First-principles data

According to r2SCAN meta-GGA, monoclinic Cr2Ru3Ir3 (No. 6) has a plasma frequency of 5.31 eV, a rms Fermi velocity of 4.55 ×10⁵ m/s, a resistivity times mean free path of 8.73 ×10⁻¹⁶ Ω m², a lowest plasma frequency of 5.23 eV, a highest plasma frequency of 5.40 eV and a resistivity times mean free path along best axis of 8.54 ×10⁻¹⁶ Ω m².
At the r2SCAN meta-GGA level, hexagonal Sc4AlN3 (No. 194) shows a plasma frequency of 3.72 eV, a rms Fermi velocity of 5.32 ×10⁵ m/s, a resistivity times mean free path of 19.6 ×10⁻¹⁶ Ω m², a lowest plasma frequency of 1.08 eV, a highest plasma frequency of 4.50 eV and a resistivity times mean free path along best axis of 13.6 ×10⁻¹⁶ Ω m².
At the r2SCAN meta-GGA level, tetragonal ordered Ba3Mg0.5Zn0.5 (No. 139) shows a plasma frequency of 1.59 eV, a rms Fermi velocity of 2.51 ×10⁵ m/s, a resistivity times mean free path of 52.5 ×10⁻¹⁶ Ω m², a lowest plasma frequency of 1.33 eV, a highest plasma frequency of 1.71 eV and a resistivity times mean free path along best axis of 44.6 ×10⁻¹⁶ Ω m².
According to r2SCAN meta-GGA, tetragonal LaHfTaIr2 (No. 119) has a plasma frequency of 4.07 eV, a rms Fermi velocity of 4.97 ×10⁵ m/s, a resistivity times mean free path of 15.1 ×10⁻¹⁶ Ω m², a lowest plasma frequency of 3.01 eV, a highest plasma frequency of 4.51 eV and a resistivity times mean free path along best axis of 12.5 ×10⁻¹⁶ Ω m².
According to r2SCAN meta-GGA, Sc2Pd9In (P4/mmm) has a plasma frequency of 3.85 eV, a rms Fermi velocity of 3.86 ×10⁵ m/s, a resistivity times mean free path of 15.1 ×10⁻¹⁶ Ω m², a lowest plasma frequency of 2.74 eV, a highest plasma frequency of 4.30 eV and a resistivity times mean free path along best axis of 12.7 ×10⁻¹⁶ Ω m².
At the r2SCAN meta-GGA level, TaV2Al (P4/mmm) shows a plasma frequency of 2.50 eV, a rms Fermi velocity of 3.90 ×10⁵ m/s, a resistivity times mean free path of 32.3 ×10⁻¹⁶ Ω m², a lowest plasma frequency of 2.30 eV, a highest plasma frequency of 2.87 eV and a resistivity times mean free path along best axis of 26.0 ×10⁻¹⁶ Ω m².
At the r2SCAN meta-GGA level, monoclinic Sc2Rh2Ga3Al (No. 8) shows a plasma frequency of 4.64 eV, a rms Fermi velocity of 4.80 ×10⁵ m/s, a resistivity times mean free path of 11.6 ×10⁻¹⁶ Ω m², a lowest plasma frequency of 4.26 eV, a highest plasma frequency of 5.11 eV and a resistivity times mean free path along best axis of 9.98 ×10⁻¹⁶ Ω m².
At the r2SCAN meta-GGA level, tetragonal La2ScPt3Sn4 (No. 115) shows a plasma frequency of 3.38 eV, a rms Fermi velocity of 5.14 ×10⁵ m/s, a resistivity times mean free path of 23.6 ×10⁻¹⁶ Ω m², a lowest plasma frequency of 1.61 eV, a highest plasma frequency of 3.98 eV and a resistivity times mean free path along best axis of 17.4 ×10⁻¹⁶ Ω m².